Simulation summary

tetragonal ZnK2O2 (#139) was studied in DD-r²SCANH, where its calculated direct band gap equals 5.156 eV. Within GGA-PBEsol, tetragonal VRuHfSi2 (#119) is found to have an elastic constant C13 of 180.6 GPa, an elastic constant C33 of 303.7 GPa, an elastic constant C44 of 20.23 GPa, a maximum site-projected spin moment of 0.505 μ_B, a Poisson's ratio (Voigt–Reuss–Hill average) of 0.424 and an aggregate compressional wave velocity VP of 4.959 km/s. orthorhombic CuAuS (#63) (at the lattice parameters of AgCuS) was studied in MACE-MPA-0 (machine-learned potential) (remark: without LO-TO splitting), where its highest phonon wavenumber at q = 0 (without LO–TO splitting) equals 322 cm^-1. monoclinic Sc5Y3O4 (#5) was studied in LDA (remark: doubtful: it includes the strain energy of another functional's geometry), where its ΔEf equals -2.2 eV per atom. Within mBJ, tetragonal SnSi5 (#119) (under an applied pressure of 1.5 GPa) is found to have a calculated direct band gap of 0.878 eV. hexagonal Mo2BGa (#194) was studied in GGA-PBEsol, where its ΔEf equals -0.3 eV per atom. Within optB86b-vdW, monoclinic InScS3 (#11) (uniaxial strain ∥ [010]: +0.75%) is found to have a calculated direct band gap of 1.785 eV. Within r²SCAN, cubic PbPd2Mn (#225) (at the lattice parameters of MnPd2Sn) is found to have a lowest optical phonon frequency at Γ (imaginary shown as negative) of 112.2 cm^-1. orthorhombic CuPt2Nb (#47) was studied in r²SCAN, where its density of states within about 0.2 eV of the Fermi energy equals 0.495 states/eV per atom and its ⟨vF⟩ equals 5.772 10⁵ m/s. Within GGA-PBEsol, tetragonal CuInAsO4 (#82) is found to have a calculated bandgap of 0.0 eV. orthorhombic LiAgRh4 (#47) (strained +1.2% in shear between [010] and [001]) was studied in GGA-PBEsol, where its density of states within about 0.2 eV of the Fermi energy equals 1.180 states/eV per atom, its strain energy Es equals 0.625 meV atom⁻¹ and its shear component of the stress tensor equals 1.224 GPa. Within PET-MAD-S 1.6 (machine-learned potential), orthorhombic tellurium dioxide (TeO2) (#19) is found to have an average κL at room temperature of 2.418 W m⁻¹ K⁻¹ and an average lattice thermal conductivity of the isotopically pure crystal at room temperature of 2.428 W m⁻¹ K⁻¹. In the lab, TeO2 (paratellurite, P41212) shows a thermal conductivity of 3 W/(m K) (single crystal). tetragonal HgNaCsSe2 (#119) was studied in PET-OMat-S (machine-learned potential), where its ΔEf equals -0.8 eV per atom. Within HSE, monoclinic CdAg2GeTe2Se2 (#5) is found to have a calculated bandgap of 0.7 eV. cubic Al4NbSc (#216) was studied in PBEsol+DMFT, where its largest screened d-shell local moment in the paramagnetic phase equals 0.084 μ_B, its largest instantaneous d-shell magnetic moment equals 1.753 μ_B and its effective mass enhancement equals 1.081. Within vdW-DF-C09, orthorhombic ordered K0.25Rb0.75ClF (#38) (strained +3.6% in shear between [001] and [100]) is found to have a strain energy Es of 0.450 meV atom⁻¹ and a shear component of the stress tensor of 0.175 GPa.